Task: estimate the SevenNet-0+D3(BJ) (machine-learned potential) result for rhombohedral barium hexafluoronickelate(IV) (space group R-3m) (uniaxial strain ε = +2% along [1-100]).
Answer: E(ε) − E(0) 0.762 meV per atom and σ_uniaxial (tensile > 0) 0.869 GPa

Q: What does DFT (r2SCAN) give for MgRhNiIn (space group F-43m)?
A: The lattice constant a is 6.219 Å, the crystallographic density D_x is 8.306 g/cm3 and the nearest-neighbor distance averaged over all atoms is 2.693 Å.

Task: estimate the SevenNet-0 (machine-learned potential) result for MgNi2In (space group P63/mmc).
Answer: Hill shear modulus 34.37 GPa, E_Hill 92.70 GPa, single-crystal elastic constant C11 144.2 GPa, single-crystal elastic constant C12 80.41 GPa, single-crystal elastic constant C13 71.56 GPa and single-crystal elastic constant C33 187.0 GPa

Q: What does DFT (PBEsol) give for NbHfCN (space group R3m) (remark: without LO-TO splitting)?
A: The highest Γ-point phonon frequency is 650 cm⁻¹.

Task: estimate the DFT (r2SCAN) result for RaBa2Se3 (space group P-3m1).
Answer: calculated band gap 2.46 eV

Task: estimate the DFT (r2SCAN) result for rhombohedral CsTlBr2 (space group R-3m).
Answer: cell volume per atom 42.7 Å^3/atom

Q: What does DFT (PBEsol) give for hexagonal YTlSSe (space group P-6m2)?
A: The heat of formation is -1.44 eV per atom.

Task: estimate the PET-OMat-S (machine-learned potential) result for orthorhombic Ta4SiCN2 (space group Pmm2).
Answer: lowest Γ-point phonon frequency excluding acoustic modes (imaginary reported as negative) 74.82 cm⁻¹

Q: What does WC give for high-temperature Ru2Ge3 (under an applied pressure of 3 GPa)?
A: The calculated minimum direct energy gap is 0.313 eV.
Measurements on Ru2Ge3 (tetragonal (high-temperature), P-4c2) at ambient pressure find a band gap of 0.34 eV (high-temperature phase, from resistivity, resistivity vs temperature).

Task: estimate the DFT (PBEsol) result for NaCeS2 (space group R-3m).
Answer: crystallographic density D_x 3.988 g/cm3, nearest-neighbor distance averaged over all atoms 2.840 Å, lattice constant a 4.078 Å, unit-cell parameter c 19.71 Å and mean S-site bond distance (CN = 6) 2.872 Å

Task: estimate the DFT (PBEsol) result for tetragonal BSi2As (space group I-42d) ((001) biaxial strain, ε = +1.5%).
Answer: cell volume per atom 16.5 Å^3/atom

Q: What does DFT (PBEsol) give for Ra4AsP3H4 (space group R3m) (remark: doubtful)?
A: The mean high-frequency relative permittivity is 7.161 and the zero-frequency electronic refractive index (directional average) is 2.676.

Task: estimate the DFT (r2SCAN) result for cubic silver astatide (space group F-43m).
Answer: cell volume per atom 38.7 Å^3/atom

Q: What does N12 give for rhombohedral BaPdInGa (space group R3m)?
A: The lowest Γ-point phonon frequency excluding acoustic modes (imaginary reported as negative) is 76.33 cm⁻¹.

Q: What does hybrid DFT (HSE06) give for tetragonal TaPd (space group P4/nmm)?
A: The lowest Γ-point phonon frequency excluding acoustic modes (imaginary reported as negative) is 137.9 cm⁻¹.

Task: estimate the DFT-LDA result for Ag2CdSiSeTe3 (space group Cm) (remark: doubtful: the gap is so narrow that the bands may be crossed or inverted).
Answer: calculated band gap 0.07 eV